compound  space group  functional  unscreened free-electron (Drude) plasma energy [eV]  minimum principal-axis bare plasma energy ħω_p,min [eV]  −Re(ε)/Im(ε) at a wavelength of 633 nm  solar absorptivity of the opaque material [%]  daylight transmittance of a 10 nm film [%]  width of the hyperbolic region [eV]
Pd8SnBi2  C2/m  DFT-r2SCAN  4.65  3.98  0.37  36  25  0.00